Q: What does PBEsol ΔSCF on HSE06 geometries give for an O atom (bonded to 3 Al at 1.76 to 1.83 Å; 2.9 Å from the defect's centre; 3.3 Å into the amorphous Al2O3 from the interface) at an O vacancy with added H (charge +3; 1.6 Å into the amorphous Al2O3 from the interface) in a stack of a-Al₂O₃/β-Ga₂O₃(-201) (remark: atoms' shifts narrowly missed their lab check; one small model of the interface; the glass has partly ordered; includes a wider rearrangement of the stack; atoms move off their sites; the passivant doesn't stay bonded at the defect; includes this model's interface dipole)?
A: The core-level O 1s binding-energy shift (relative to the mean line inside the β-Ga2O3 without the defect) is 1.07 eV, the initial-state part of the O 1s shift (relative to the mean line inside the β-Ga2O3 without the defect) is -0.05 eV and the final-state (screening) part of the O 1s shift (relative to the mean line inside the β-Ga2O3 without the defect) is 1.12 eV.

Task: estimate the HSE06 on r²SCAN geometries result for an O atom (bonded to 2 Ga and 1 Zn; 3.65 Å from the defect) at interstitial H (charge -1; as H on metal; nearest metals Zn at 1.6 Å, Zn at 1.7 Å, Zn at 2.8 Å, Ga at 3.0 Å and Zn at 3.1 Å) in amorphous Ga-Zn mixed oxide with a molar Ga-to-Zn ratio of 2:1 (remark: such values missed their lab check; a learned potential made the glass; usually not the lowest form at this charge).
Answer: quadrupole coupling C_Q of ¹⁷O 6.10 MHz

Q: What does DD-r²SCAN give for Zn on Ga's site next to interstitial H in beta-Ga2O3 in C2/m (on the Ga site with 4 O neighbours at a mean 1.84 Å, net spin 1 μB at charge +1 and 0 μB at charge 0)?
A: The mass-weighted displacement ΔQ between the charge states (+1/0) is 2.70 amu^½ Å and the largest displacement of an atom between the charge states (+1/0) is 0.19 Å.

Q: What does DFT-HSE06 give for interstitial hydrogen in amorphous indium tin oxide (In:Sn = 9:1) (Fermi level at the conduction band minimum, against ½H2) (remark: a learned potential made the glass; the activation energy is too high, to judge by measurements on In-Ga-Zn oxides)?
A: The standard deviation over samples of the lowest formation energy plus long-range migration barrier (charge +1) is 0.12 eV.

Task: estimate the PBE0-D3(BJ) on r²SCAN+rVV10 geometries result for the reaction Al-O + H2 → Al-H + H-O of one molecule with one Al-O bond in non-crystalline Al₃O₃N (at one 1.9 Å bond picked for a low transition state, with the attacked Al bonded to 5 O, and the leaving O to 3 Al at angles of 122° and 145° to the bond) (remark: a learned potential made the glass; the molecule falls apart with no barrier).
Answer: computed gap of the cell at Γ (in the product) 5.57 eV

Q: What does r²SCAN+rVV10 give for Pd_5 on bare Si(100)-p(2×2) with tilted (buckled) dimers (lowest heaped or upright form) (remark: an atom lies within the surface)?
A: The shortest Pd-Pd distance within the cluster is 2.68 Å, the shortest distance to a surface Si atom is 2.34 Å, the net Bader charge on the cluster is -2.33 e, the net Hirshfeld spin moment on the cluster is 0.0 μB and the adhesion energy against the free cluster frozen in this shape (positive if bound) is 16.53 eV.

Q: What does r²SCAN+rVV10 give for a zero-bias (short-circuit) capacitor with Ir(110) contacts on both sides of a P21/c ZrO₂(001) layer (8 cation planes thick, clamped to the polar phase's lattice, twofold axis a along the polar phase's long axis, fcc Ir strained to fit the film, abrupt single-domain model) (remark: not checked against measurements)?
A: The energy relative to the same capacitor with a polar film is -24 meV per formula unit and the part of the energy relative to the polar capacitor that comes from the two interfaces and the field is 0.06 J/m².

Q: What does ωB97M-V//ωB97X-D3(BJ) give for the gas-phase dissociative ionization e⁻ + YCl2(OSiMe3) → YCl2⁺ + OSiMe3 + 2 e⁻ (remark: not checked against measurements)?
A: The thermochemical threshold energy at 0 K is 12.40 eV.

Q: What does transition-state theory on HSE06-D3(BJ)//r²SCAN+rVV10 with a CCSD(T) cluster correction give for the etch step (*O)SiF3 + HCl(g) → *OH + SiClF3(g) (HCl breaking the last Si-O back bond; once the site has reacted with 2 HF) on amorphous SiO₂ with 4.1 × 10¹⁴ F atoms/cm² (at the Si that starts bonded to F at 1.56, F at 1.57, F at 1.57 and O at 1.60 Å, whose 1.60 Å bond breaks, 1.45 nm² cell) (remark: r2SCAN+rVV10 missed its lab check on barriers; one patch of a glass that a learned potential made; one site of one small amorphous model; the surface is metastable, as it has a lower form)?
A: The log10 of the rate of crossing the barrier in s⁻¹ (from the gas at 1 Torr, per free site, 25 °C) is -23.3, the log10 of the rate of crossing the barrier in s⁻¹ (from the gas at 1 Torr, per free site, 250 °C) is -12.5, the log10 of the rate of crossing the barrier in s⁻¹ (from the gas at 1 Torr, per free site, 600 °C) is -6.6, the log10 of the rate constant of crossing the barrier in s⁻¹ (from the adsorbed state, 25 °C) is -16.1 and the log10 of the rate constant of crossing the barrier in s⁻¹ (from the adsorbed state, 250 °C) is -4.1.

Q: What does PBEsol on HSE06 geometries give for O(N)–Li(Al) in wurtzite AlN in P6₃mc, No. 186 (charge 0, spin 1/2, about Cs symmetry, nucleus: N with 3 Al at 1.82 to 1.85 Å and 1 Li at 1.92 Å, 3.31 Å from the atom with the most spin, mean of 2 alike)?
A: The isotropic ¹⁴N hyperfine coupling a is 3.79 MHz, the axial ¹⁴N hyperfine coupling b (A∥ = a + 2b) is 4.30 MHz and the net spin on the atom (in its Voronoi cell) is 0.089 electrons.

Q: What does DFT-r2SCAN give for In on Ga's site next to interstitial N in wurtzite GaN in P63mc (net spin 1 μB at charge 0 and 0 μB at charge -1) (remark: the pair isn't bound at some charges; this method missed its lab check)?
A: The transition level above valence band (0/-1) is 2.07 eV and the transition level below conduction band (0/-1) is 0.29 eV.

Task: estimate the r²SCAN on HSE06 geometries result for Zr(Y)–Hf(Y) in C-type Y₂O₃ (charge +1, spin 1/2, on the Y site with 6 O at a mean 2.28 Å and the Y site with 6 O at a mean 2.28 Å, about C1 symmetry, nucleus: O with 1 Zr at 2.13 Å and 3 Y at 2.26 to 2.33 Å, 2.13 Å from the atom with the most spin) (remark: in a test radical the isotropic part was over 25% off the all-electron value).
Answer: isotropic ¹⁷O hyperfine coupling a -13.7 MHz and axial ¹⁷O hyperfine coupling b (A∥ = a + 2b) -5.60 MHz

Task: estimate the transition-state theory on HSE06-D3(BJ)//r²SCAN+rVV10 result for the ligand transfer Cl* + H(Me2amd) → Me2amd* + HCl (Me2amd = N,N'-dimethylacetamidinate), which hands Me2amd to a top La atom (originally bonded to 8 Cl) on LaCl3(10-10) (1.96 nm² cell) (remark: r2SCAN+rVV10 missed its lab check on barriers; a lower path may exist; the products lie above the transition state).
Answer: log10 of the rate of crossing the barrier in s⁻¹ (from the gas at 1 Torr, per free site, 350 °C) -2.6, log10 of the rate constant of crossing the barrier in s⁻¹ (from the adsorbed state, 150 °C) -7.1, log10 of the rate constant of crossing the barrier in s⁻¹ (from the adsorbed state, 250 °C) -3.3 and log10 of the rate constant of crossing the barrier in s⁻¹ (from the adsorbed state, 350 °C) -0.7

Task: estimate the rev-vdW-DF2 result for Si₂H₆* → SiH₃SiH₂* + H* on Cl-precovered, Si-terminated Mo₃Si(110) (8.9 Cl/nm²) (1.35 nm² cell) (remark: not checked against measurements; an adsorbed state may be short-lived; the layer rearranges into a higher form than its reference, and a lower one may exist).
Answer: reaction energy (each species adsorbed separately) 0.57 eV

Task: estimate the ωB97M-V/SMD//B3LYP-D4 result for the first transition state in the aqueous cleavage of the Si-N bond of Si(OSiH3)3-NHSiH3 (a cluster model of silicon oxynitride) by H2PO4⁻ (3 further explicit waters, etchant at 1 mol/L, associative path; at this point: Si-O forms).
Answer: Si-N Wiberg bond order (bond to the leaving group) 0.77, intrinsic atomic orbital charge on the central Si 1.83 e, intrinsic atomic orbital charge on the leaving N -1.16 e and Si-O Wiberg bond order (forming bond) 0.22

Q: What does RPBE on rescaled rev-vdW-DF2 geometries give for the Ta_Si defect 2.1 Å beneath the Sc-terminated (010) surface of ScSi (axes c < a < b, Ta relaxes off the site) (remark: the same calculation in rev-vdW-DF2 missed its lab check on pure metals; a host atom moved far off its site; reference state: run without spin, though it may be magnetic)?
A: The segregation energy (from the like site 5.4 Å deep, negative if this site is favored) is -0.64 eV.